MgScPtAu [F-43m]
functional: DFT (r2SCAN)
electronic DOS in a window of about ±0.2 eV centered on the Fermi energy: 0.463 states/eV per atom
average vF: 8.417 10⁵ m/s

Na2Li2IrO4 [C2/m], neutral O vacancy (3-fold site), 27-atom cell
functional: DFT (r2SCAN)
net spin magnetisation per cell: 3 μB
maximum spin magnetic moment on a single atom: 0.562 μB

tetragonal Nb4N3
functional: HSEsol
electronic DOS in a window of about ±0.4 eV centered on the Fermi energy: 0.304 states/eV per atom

CaHf3N4 [P63/mmc], neutral hafnium self-interstitial, 48-atom simulation cell
functional: DFT (r2SCAN)
largest atomic shift in the host crystal: 1.839 angstrom